According to r2SCAN, Ra2SiO4 [C2/m] has an average volume per atom of 17.5 Å³/atom.